First-principles data

formula & symmetry & system & method & remark & result \\
\hline
the gas-phase reaction MoI3 + NH3 → MoI2(NH2) + HI & - & - & r2SCAN-D4//PBE0-D3(BJ) & not checked against measurements & reaction enthalpy at 298 K 52.9 kJ/mol \\
O vacancy in an O-enriched stack of amorphous Al$_{2}$O$_{3}$ between W(110) electrodes, 6.2 extra O per nm² & - & in a-Al$_{2}$O$_{3}$, 5.4 Å from the outermost atomic plane of the electrode at interface 1, coordinated by 4 Al, 8.8×10¹³ cm⁻² & HSE06 & one site in one model; unstable Bader basins & number of Bader electrons that the electrode gains from the defect 0.94 \\
gaseous Si(SH)4 & - & name: tetrakis(sulfanyl)silane & ωB97M-V//ωB97X-D3(BJ) & - & change in the cation's energy on relaxing from the neutral's geometry -0.71 eV \\
non-crystalline Zr$_{2}$Al$_{2}$O$_{7}$ & - & reaction Al-O + H2O → Al-OH + H-O of one molecule with one Al-O bond, one reaction site chosen for a low transition state: 1.81 Å bond, attacked Al 5-fold coordinated by O, leaving O linked to 1 Al and 2 Zr, making angles of 101° and 125° with the bond & PBE0-D3(BJ) on r2SCAN+rVV10 geometries & barely checked against measurements; a learned potential made the glass; other bonds change too; probably about 0.2 eV too low, to judge by coupled cluster on molecules; the search is unsure in glasses with a metal; the attacked bond doesn't fully break & transition-state energy (relative to the free gas and the empty glass) 0.22 eV; activation barrier (from the molecule's lowest state beside the bond) 0.17 eV \\
O interstitial in amorphous In-Ga-Zn-O (In:Ga:Zn = 1:2:1) & - & at a site where it rests at charge 0 as a peroxide ion, with O bonded to Zn at 2.00 Å, Zn at 2.03 Å, Zn at 2.14 Å, and O bonded to Ga at 2.03 Å & DD-PBE0 & a learned potential made the glass; not checked against measurements, and a related check on crystals missed; a single hole may be bound too weakly; one site in one model & transition level below conduction band (0/-1) 0.82 eV; transition level below conduction band (-1/-2) 2.20 eV; transition level above valence band (0/-1) 3.06 eV; transition level above valence band (-1/-2) 1.68 eV \\
bare Co(0001) & - & reaction C6H17N2Si* + H2O → SiMe2(NMe2)2 + OH* at a full inhibitor layer of bis(dimethylamino)dimethylsilane (bound by SiMe2(NMe2)2 → SiC6H17N2* + ½ H2; 0.7 per nm²), 1.47 nm² cell, gas at 10 Pa & transition-state theory on optB88-vdW//r2SCAN+rVV10 & r2SCAN+rVV10 missed its lab check on layers' densities and losses & log10 of the net rate per site in s⁻¹, ignoring competing reactions (150 °C) -5.8; log10 of the net rate per site in s⁻¹, ignoring competing reactions (250 °C) -4.5; log10 of the net rate per site in s⁻¹, ignoring competing reactions (350 °C) -3.7; log10 of the net rate per site in s⁻¹, ignoring competing reactions (450 °C) -3.0 \\
Al(Me-amd)(C$_{2}$H$_{5}$) on the Al/Rh-terminated RhAl(110) surface & - & Me-amd: N,N'-dimethylacetamidinate & rev-vdW-DF2 & this method missed its lab check & formation energy (against Al(s), CH4(g), NH3(g) and H2(g)) 2.77 eV \\
gaseous SiCl2(N(SiH3)2)(CH2CH2CH3) & - & - & ωB97X-D3(BJ) & - & dipole moment 2.16 D \\
oxygen vacancy in amorphous indium–gallium oxide (In:Ga atomic ratio 1:2) & - & number of atoms: 180, sample index: 8 & HSE06 (relaxed in HSE06) & a learned potential made the glass; not checked against measurements; the RPA puts such levels lower in energy; corrected for the glass's own relaxation & transition level below conduction band (+2/0, between each charge's most stable site) -0.12 eV \\
FeSi-type PtAl & - & - & PBEsol + Boltzmann transport & the same calculation in r2SCAN missed its lab check & electron mean free path at 295 K, as ρλ over the phonon-limited resistivity 15.6 nm; current-weighted electron mean free path at 295 K 18.2 nm \\
interstitial C near the interface of SiO$_{2}$ on the polar faces of 4H-SiC & - & amorphous SiO$_{2}$ on 4H-SiC(000$\bar{1}$) (C face), interface no. 2, 0.9 Å from the interface into the SiO$_{2}$, coordinated by 2 O + 1 Si at q = +1 and by 2 O + 2 Si at q = -2 & TASK & one site in one model; shallow levels aren't counted; includes a wider rearrangement of the stack & stable charge across the gap of 4H-SiC 0.00 e \\
bare noncrystalline HfO$_{2}$ & - & reaction MoCl5 → MoCl4* + Cl* at a full inhibitor layer of butanethiol (bound by BuSH → C4H9S* + H*; 0.8 per nm²), 1.19 nm² slab cell, gas phase at 10 Pa & transition-state theory on rev-vdW-DF2//r2SCAN+rVV10 & not checked against measurements; from a constrained structure, not a true saddle; its electronic state is in doubt; one patch of a glass that a learned potential made; the product can fall back, so it assumes a further step that takes 1 s; with estimated vibrations & log10 of the net rate per site in s⁻¹, ignoring competing reactions (250 °C) 2.4; log10 of the net rate per site in s⁻¹, ignoring competing reactions (400 °C) 1.9; log10 of the net rate per site in s⁻¹, ignoring competing reactions (550 °C) 1.4 \\
clean (110) surface of molybdenum & - & O atom (bonded to C and Si, and to Mo of the surface) of intact adsorbed SiMe3(OEt), adsorbed at an areal density of 0.89/nm² & PBEsol ΔSCF on r2SCAN+rVV10 geometries & not checked against measurements & core-level O 1s binding-energy shift (relative to O bonded to C and Si in gaseous SiMe3(OEt), after adding the adsorbate-free surface's work function) 0.17 eV \\
gas-phase electron-impact dissociative ionization e + In(OH)$_{2}$ → In(OH)⁺ + OH + 2e & - & - & r2SCAN-D4//ωB97X-D3(BJ) & not checked against measurements & thermochemical threshold energy at 0 K 10.82 eV \\
gaseous SnMe3(NHMe) & - & name: trimethyl(methylamido)tin & ωB97M-V without VV10//ωB97X-D3(BJ) & - & dipole moment 0.96 D \\
gaseous SiH3CH3 & - & 10 Pa mixed with 100 Pa of N$_{2}$ & unimolecular rate theory on r2SCAN-D4//PBE0-D3(BJ) & the same calculation in ωB97M-V missed its lab check on main-group rates & log10 of the total one-step unimolecular decomposition rate in s⁻¹ (100 °C) -19.8; log10 of the total one-step unimolecular decomposition rate in s⁻¹ (200 °C) -12.6; log10 of the total one-step unimolecular decomposition rate in s⁻¹ (300 °C) -7.9; log10 of the total one-step unimolecular decomposition rate in s⁻¹ (400 °C) -4.6; temperature at which the total one-step unimolecular decomposition rate reaches 0.01 s⁻¹ 510 °C \\
beta-Si3N4 & P63/m & C on Si's site next to Mg on Si's site, charge 0, atom: C with 3 N at 1.32 to 1.42 Å, part of the defect & HSE06 ΔSCF on r2SCAN geometries & such values missed their lab check & core-level C 1s binding-energy shift (relative to C on Si's site at charge 0) -0.91 eV \\
indium zinc oxide (amorphous, 1 In per 2 Zn) & - & Zn atom (bonded to 4 O; 3.41 Å from the defect) at an O vacancy holding two H (charge 0; as two H on metals; the missing O was bonded to 2 In and 2 Zn; nearest metals Zn at 1.9 Å, In at 2.1 Å, In at 2.2 Å, Zn at 3.0 Å and Zn at 3.3 Å) & r²SCAN & not checked against measurements; a learned potential made the glass; with the core hole its sign may differ & initial-state Zn 1s binding-energy shift (relative to its element's mean in the defect-free film) 0.19 eV; initial-state Zn 1s binding-energy shift (relative to the same atom without the defect) 0.04 eV \\
reactant complex of the gas-phase ligand exchange Rh(cod)Cp + AlCl3 → Rh(cod)Cl + AlCpCl2 & - & singlet; cod: 1,5-cyclooctadiene & ωB97X-D3(BJ) & - & entropy at 298 K and 1 bar relative to the separated reactants -177.0 J/(mol K); total Hirshfeld charge on the first reactant's atoms 0.38 e \\
Ru interstitial in a-SiOCN with 11% H & - & -1 charge state, Fermi level at the middle of the gap, averaged over supercells using the most stable site in each & HSE06 on r2SCAN geometries & not checked against measurements; the glass is a bond-switching model & solution energy (against a free Ru atom) -1.94 eV \\
non-crystalline In–Ga–Zn oxide with [In]:[Ga]:[Zn] = 1:3:2 & - & Ga atom (bonded to 4 O; 3.66 Å from the defect) at an O vacancy holding two H (charge +2; as one H on metal and a hydroxyl; the missing O was bonded to 2 Ga and 1 Zn; nearest metals Ga at 1.9 Å, Ga at 2.0 Å, Zn at 2.9 Å, Ga at 3.3 Å and Ga at 3.3 Å) & HSE06 on r2SCAN geometries & such values missed their lab check; a learned potential made the glass & quadrupole coupling C_Q of ⁷¹Ga -14.7 MHz \\
the reaction cyclo[CH(SiH2)CHCHCHCH]* → cyclo[CH(SiH)CHCHCHCH]* + H* on Co/Si-terminated CoSi2(110) & - & - & harmonic transition-state theory on optB88-vdW//rev-vdW-DF2 & the same calculation in rev-vdW-DF2 missed its lab check on barriers; the saddle has no imaginary mode on a rigid slab & log10 of the forward rate constant in s⁻¹ (200 °C) 9.4; log10 of the forward rate constant in s⁻¹ (300 °C) 10.0; log10 of the forward rate constant in s⁻¹ (400 °C) 10.5; log10 of the backward rate constant in s⁻¹ (300 °C, per site at unit coverages) 12.5 \\
an N dangling bond (backed by two Si and one Ga) near the interface of Si3N4 on the polar faces of GaN & - & 1.4 Å into the amorphous Si3N4 from interface 1, the Ga face, (0001), of GaN against Si3N4, total charge +1, reaction: N-H + H on an anion → bare N + H2 & HSE06 + transition-state theory with a kT/h prefactor & one path at one site in one model; a lower spin state wasn't relaxed; not checked against measurements & log10 of the zero-point-corrected forward rate per second (at 125 °C) -49.0; log10 of the zero-point-corrected forward rate per second (at 400 °C) -23.4; log10 of the zero-point-corrected reverse rate per second (at 125 °C) 10.3; log10 of the zero-point-corrected reverse rate per second (at 400 °C) 11.6 \\
monoclinic ZrO$_{2}$ (P21/c) alloyed with Al and Ta at 3.12% and 3.12% of the metal sites, respectively & - & zero stress, one Zr$_{30}$AlTaO$_{64}$ special quasirandom structure (SQS) & r2SCAN+rVV10 & - & monoclinic angle 99.0 degrees; volume per cation site 34.77 Å³ \\
CuAl2 & I4/mcm & free-standing 0.5 nm thick (100) film, 5 atomic layers, both faces Al-terminated and cut 1.09 Å above the next Al layer, 300 K, current along [001] & RPBE on rescaled r2SCAN geometries & not checked against measurements & ballistic conductance per width 9.33 G₀/nm; ballistic conductance per cross-sectional area 1.42 ×10¹⁵ S/m²; ratio to the bulk's ballistic conductance per area 1.26; ratio to the bulk's conductivity (at the same constant relaxation time) 1.08 \\
(2×1)-reconstructed Si(100) surface with each dimer atom capped by one F & - & surface Si atom (bonded to 3 Si, and to Cl of the adsorbate; 1.5 Å below the adsorbate-free surface's top heavy atom) beside reacted AlCl3 (split into AlCl2F (with F from the slab, on F) and Cl (on Si)), adsorbed at an areal density of 0.85/nm² & r2SCAN ΔSCF on r2SCAN+rVV10 geometries & its lab check passed, but had no case like this; other products may be lower & core-level Si 2p3/2 binding energy (from the vacuum level of the adsorbate-free surface, calibrated to one measured line) 106.44 eV; core-level Si 2p3/2 binding-energy shift (relative to the substrate's own line) 0.90 eV; initial-state part of the Si 2p3/2 shift (relative to the substrate's own line) 0.68 eV; final-state (screening) part of the Si 2p3/2 shift (relative to the substrate's own line) 0.22 eV \\
amorphous InGaZnO4 of low density (4.75 g/cm³) & - & O atom (bonded to 1 Ga and 2 Zn; 3.85 Å from the defect) at an O vacancy (charge +2; the missing O was bonded to 2 In and 1 Ga; nearest metals Ga at 1.7 Å, In at 2.5 Å, In at 2.7 Å, Zn at 3.1 Å and In at 3.4 Å) & HSE06 on r2SCAN geometries & such values missed their lab check; a learned potential made the glass & quadrupole coupling C_Q of ¹⁷O 4.50 MHz \\
β-Ga2O3 (C2/m) with Hf on 8.33% of the Ga sites (3.2×10²¹ cm⁻³) & - & periodic array of neutral dopants, site beside 6 O, at the undoped r2SCAN lattice, no spin-orbit coupling & TASK on r2SCAN geometries & the same calculation in HSE06 missed its lab check & optical effective mass along a (undoped host with as many electrons in rigid bands) 0.648 m_e; optical effective mass along b (undoped host with as many electrons in rigid bands) 0.576 m_e; optical effective mass normal to a and b (undoped host with as many electrons in rigid bands) 0.571 m_e \\
[MoO$_{3}$(C$_{2}$H$_{4}$NO$_{2}$)(C$_{2}$H$_{5}$NO$_{2}$)]⁻ in aqueous solution & - & distorted octahedral, singlet, ligand bound by 1 amine N and 2 carboxyl O, protonated at amine N; ligand, in any protonation state: glycinate & B3LYP-D4/C-PCM with no outer waters & - & shortest bond length from Mo to the ligand's carboxyl O 2.172 Å; longest bond length from Mo to the ligand's carboxyl O 2.392 Å; bond length from Mo to the ligand's amine N 2.320 Å; shortest bond length from Mo to oxo 1.730 Å; longest bond length from Mo to oxo 1.764 Å \\
dissociative electron ionisation of an isolated IrBr(CO) molecule giving neutral Ir(CO), Br⁺ and 2 outgoing electrons & - & - & r2SCAN-D4//ωB97X-D3(BJ) & not checked against measurements & thermochemical threshold energy at 0 K 14.81 eV \\
the reaction Ir(EtCp)(chd)(g) + 69/2 N2O(g) → Ir(s) + 13 CO2(g) + 69/2 N2(g) + 17/2 H2O(g) & - & chd: 1,3-cyclohexadiene & ωB97M-V with measured sublimation enthalpies & this method missed its lab check & reaction enthalpy at 298 K -106.72 eV \\
gallium zinc oxide (amorphous, 1 Ga per 5 Zn) & - & Zn atom (neighbours O at 1.94, 1.96 and 2.03 Å; H at 1.72 Å; nearest metal Zn at 2.67 Å; 1.72 Å from the defect) at an O vacancy holding one H (charge -1; as H on metal; the missing O was bonded to 4 Zn; nearest metals Zn at 1.4 Å, Zn at 1.6 Å, Zn at 1.8 Å, Zn at 2.2 Å and Zn at 3.6 Å) & r²SCAN & such values missed their lab check; a learned potential made the glass; metals trap two of the electrons, and in HSE06 such forms are almost never as stable as charge +1; the sign means little, as η is near 1 & quadrupole coupling C_Q of ⁶⁷Zn -22.7 MHz; field-gradient asymmetry η 0.94 \\